When interstitial H in the Ir(111) subsurface (1.7 H/nm², most stable site at depth ≤ 2.15 Å) is calculated with r2SCAN+rVV10 on rescaled rev-vdW-DF2 geometries (remark: the same calculation in rev-vdW-DF2 missed its lab check on pure metals), the absorption energy (H taken from gaseous ½ H2, negative if exothermic) is 1.14 eV and the energy relative to H on the surface is 1.71 eV. We ran r2SCAN+rVV10 on rescaled rev-vdW-DF2 geometries on subsurface interstitial H under the Si-terminated NiSi2(111) surface (2.0 H atoms/nm², most stable site up to 2.58 Å deep) (remark: the same calculation in rev-vdW-DF2 missed its lab check on pure metals) and found that its absorption energy (H taken from gaseous ½ H2, negative if exothermic) is 1.29 eV and its energy relative to H on the surface is 1.72 eV.